First-principles data

[PET-MAD-S 1.6 (machine-learned potential)] monoclinic Ta-W-Mo compound TaW2Mo3 (Pm), +1.5% uniaxial deformation along [100], cell otherwise fixed: ΔE vs. the undeformed cell = 3.568 meV per atom, uniaxial normal stress (compression negative) = 4.641 GPa
[MACE-MPA-0 (machine-learned potential)] HfTiSi4 (Amm2), -2.4% biaxial strain in the (010) plane: ΔE vs. the undeformed cell = 17.00 meV per atom, mean in-plane stress (negative in compression) = -7.625 GPa
[PET-OMat-S (machine-learned potential)] delta-TiH2 (Fm-3m), -1.5% biaxial strain in the (110) plane: ΔE vs. the undeformed cell = 0.673 meV per atom, mean in-plane stress (negative in compression) = -1.046 GPa
[PET-OMat-S (machine-learned potential)] monoclinic MgBiVO5 (magnesium bismuth vanadium oxide) (P2_1/c), +2.4% (001) biaxial strain, out-of-plane dimension fixed: ΔE vs. the undeformed cell = 8.148 meV per atom, mean in-plane stress (negative in compression) = 3.433 GPa
[PET-MAD-S 1.6 (machine-learned potential)] ZrTi2SnS8 (zirconium titanium tin sulfide), 2D slab, both in-plane lattice constants changed by +1%: ΔE vs. the undeformed cell = 1.911 meV per atom, average in-plane stress σ_2D (+ tensile, − compressive) = 0.824 N/m
[GGA-PBEsol] hexagonal La-Y compound LaY (P-6m2), +2.4% (0001) biaxial strain (remark: doubtful): ΔE vs. the undeformed cell = 7.461 meV per atom
[SevenNet-0 (machine-learned potential)] orthorhombic WTi2VO8 (tungsten titanium vanadium oxide) (Pmmm), -0.5% axial strain in the [100] direction (remark: doubtful: it relaxed to a cell whose proportions differ from the given one's by over 8%): ΔE vs. the undeformed cell = 0.175 meV per atom, uniaxial normal stress (compression negative) = -1.028 GPa
[GGA-PBE] B1 LaP, +1.2% (001) biaxial strain: ΔE vs. the undeformed cell = 4.299 meV per atom, mean in-plane stress (negative in compression) = 2.022 GPa